DFT results

Compound, Space group, Method, Result
TlAu2(CN)3, R3m, r²SCAN, volume per atom 20.9 Å³ per atom
Cl3O4Y, I-4m2, r2SCANh, net magnetization 0.00 μ_B/atom